At the SevenNet-l3i5 (machine-learned potential) level, a neutral Se vacancy (site 1 of 2) in Sc6SiAs2Se3 [C2/m] (36 atoms per supercell, pure elements as reference) shows a formation energy of 3.7 eV.
At the GGA-PBEsol level, the (001) surface of Mg2Ir3Zn6 [C2/m] (9.5 Å film) shows a surface energy per unit area of 1.6 J/m2.
At the DFT-LDA level, ordered Hf0.25Zr0.5Ti0.25Se2 [C2/m] (remark: doubtful: it includes the strain energy of another functional's geometry) shows a mixing energy relative to Hf3TiSe8 and Zr3TiSe8 in the R-3m structure of 0.027 meV atom⁻¹.
At the HSE level, LaZrTe3 [C2/m] shows a DOS near EF (about ±0.2 eV) of 0.515 states/eV per atom.
According to HISS, the (001) KGaSe2 surface [C2/c] (21.4 Å thick film) (remark: doubtful: it includes the strain energy of another functional's geometry) has a surface energy per unit area of 0.3 J/m2.
At the r²SCAN level, a neutral Hg-on-Cd antisite in Cd2HgS2Se [I-4m2] (30-atom cell) shows an average outward relaxation of the first-neighbor shell around the defect of 0.021 angstrom and a displacement d_max of the most displaced host atom of 0.033 angstrom.
At the HSE level, the (10-10) Y3PtAl3Ge2 surface [P-62m] (12.0 Å thick film) shows a calculated bandgap of 0.0 eV.
According to HSE, a neutral Au interstitial in Ca2Au3Zn6 [P31m] (33-atom cell) has a DOS near EF (about ±0.4 eV) of 0.331 states/eV per atom.
According to HSE, orthorhombic perovskite YGaO3 has a cell volume per atom of 11 Å3/atom.
At the MS-B86bl level, the neutral H interstitial in TiPtSe3Te [P3m1] (24-atom supercell) shows a DOS near EF (about ±0.4 eV) of 0.459 states/eV per atom.
At the DFT-LDA level, Hf2NiGe2 [C2/m] shows a DOS near EF (about ±0.2 eV) of 0.508 states/eV per atom.
According to MACE-MPA-0+D3(BJ) (machine-learned potential), a sheet of Y2O2BrI [P4mm] (1 layer) has a cleavage energy Ecl of 0.3 J/m2.
At the r²SCAN level, substitutional Pt on the Pb site in plattnerite (lead(IV) oxide) (substitution level 1/8) shows a ΔE_sub of 1.2 eV.
According to r²SCAN, an ultrathin sheet of Cu2MoSe4 [I-42m] (number of layers: 1) has a conduction band minimum below the vacuum level of 4.3 eV.
According to GGA-PBEsol, the neutral Xe interstitial in Ti3Ag3S8 [R-3m] (28 atoms per supercell, pure elements as reference) has a formation energy of 2.8 eV.
At the DFT-LDA level, neutral Cu on the Nb site in NbCu2 [P63/mmc] (Cu-rich environment, 36 atoms per supercell) (remark: doubtful: it includes the strain energy of another functional's geometry) shows a formation energy of 0.6 eV.